Simulation summary

## AsH3 adsorbed on bare Ni(111), coverage 1.20 per nm², intact
rev-vdW-DF2 results
remark: at best metastable, as a reacted form is lower in r2SCAN+rVV10
shortest bond from adsorbate As to surface Ni: 2.27 Å